Calculated properties

Compound; Space group; System; Functional; Remark; Result; measured
Al₈Cu₂RhTi; No. 89; neutral Cu vacancy (site 1 of 2), simulation box of 24 atoms; DFT (PBEsol); -; "mean outward NN displacement Δr around the defect -0.056 Å; maximum atomic displacement in the host lattice 0.073 Å"; -
ZnCd₂STe₂(112̄0) surface; No. 156; 6.5 Å thick film; DFT (PBEsol); -; ionization energy 5.4 eV; -
ordered Zn₀.₅Cd₀.₅SnO₃; No. 146; -; DFT (PBEsol); -; "hole effective mass (harmonic mean over directions) 2.550 m_0; GH 44.89 GPa; Young's modulus E in the Hill approximation 122.3 GPa; highest Γ-point phonon frequency of the simulation cell 600.6 1/cm; alloy formation enthalpy from the R3̄ parent compounds CdSnO₃ and ZnSnO₃ 8.909 meV per atom; Poisson's ratio (Voigt–Reuss–Hill average) 0.362"; -
CuAlSc₂; No. 123; -; PW91; doubtful: it includes the strain energy of another functional's geometry; alloy formation enthalpy from the Pm3̄m parent compounds ScCu and ScAl 24.10 meV per atom; -
Zr₂NbHf₂N₅; No. 12; -; DFT (PBE); -; "average distance d_avg from Hf to the 6 nearest atoms 2.243 Å; average distance d_avg from Nb to the 6 nearest atoms 2.299 Å"; -
ordered Ga₀.₇₅Al₀.₂₅Sb(010) surface; No. 8; 8.7 Å thick film; DFT (PBEsol); -; surface energy per unit area 0.6 J/m²; -
Co₂RhAl(110) surface; No. 47; 6.3 Å thick film; DFT (LDA); -; calculated energy band gap 0.0 eV; -
NbTaHfC₃(010) surface; No. 44; 9.0 Å thick film; DFT (PBEsol); -; workfunction 3.5 eV; -
CsIO₃ (cesium iodate); No. 160; N substitutional on O, 1 of 27 replaced; DFT (r2SCAN); -; "unit-cell edge length a 6.648 Å; lattice parameter c 8.120 Å; ⟨dNN⟩ at the dopant site 1.911 Å; change in average atomic volume 0.446 %"; -
Bi3SbTe6; Cm; sheet, 2 layers; DFT (LDA); -; EA 4.4 eV; -
SnTiSe₄; No. 156; neutral Se on the Sn site, simulation box of 24 atoms; optB88-vdW; -; calculated gap between the highest occupied and lowest unoccupied levels 0.000 eV; -
sinoite (disilicon dinitride oxide); -; -; DFT (PBEsol); -; formation energy per atom -1.7 eV/atom; formation enthalpy = -887.5 kJ/mol (sinoite, 298.15 K)
Bi₂Sb₄Te₉; No. 8; sheet, 1-layer slab; DFT (LDA); -; ionization energy 5.1 eV; -
cubic calcium fluoride(111) surface; -; 12.5 Å thick film; DFT (PBEsol); -; ionization energy 8.1 eV; CaF2 (Fm-3m): ionisation energy = 11.96 eV (printed as work function, counted from valence band top)
Ga₃NAs₂(100) surface; No. 44; 5.6 Å thick film; r2SCAN+D4; doubtful: it includes the strain energy of another functional's geometry; surface energy per unit area 0.9 J/m²; -
SnSiGe2O8; Imm2; -; MACE-MPA-0+D3(BJ) (machine-learned potential); -; incompressibility 226 GPa; -